Simulation summary

| Crystal | Symmetry | Case | Method | Result |
|---|---|---|---|---|
| RbHS (rubidium bisulfide) | Cmcm, No. 63 | (001) in-plane biaxial strain of -1% | BEEF-vdW | energy relative to the unstrained cell 0.512 meV/atom; mean in-plane stress, positive in tension -0.223 GPa |
| NbRhSi | F-43m, No. 216 | - | PBEsol | hole mass (harmonic mean over directions) 0.389 m_e; shear modulus (Hill average) 81.59 GPa; Young's modulus (Hill average) 215.9 GPa; elastic constant C11 283.4 GPa; elastic constant C12 162.9 GPa |